Formula & Space group & System & Method & Remark & Near-Fermi-level density of states (DOS, window half-width ≈ 0.2 eV) [states/eV per atom] \\
\hline
CuZnAs & P-3m1 & (0001) surface, 14.4 Å film & WC & - & 0.422 \\
AlPd$_2$ & - & (001) film, approximately 15 Å thick, with Ag on the outermost Pd sites & DFT (LDA) & doubtful & 0.364 \\